DFT results

Q: What does r2SCAN meta-GGA give for HfWTi2O8 [#65] (-3% axial strain in the [100] direction)?
A: The a-axis length is 6.409 angstrom, the unit cell dimension b is 6.652 angstrom, the unit cell dimension c is 6.176 angstrom, the theoretical density is 7.392 g/cm³, the average distance from each atom to its closest neighbor is 1.963 angstrom and the shortest O nearest-neighbour distance is 1.939 angstrom.

Task: estimate the WC result for ScAlN2 [#123] ((110)-plane biaxial strain: +1.6%).
Answer: hole effective mass m_h* harmonically averaged over directions 0.278 m₀